Within DFT (r2SCAN), InBP2 [R3m] (-1.2% biaxial strain in the (0001) plane) is found to have a density of states within about 0.2 eV of the Fermi level of 0.083 states/eV per atom.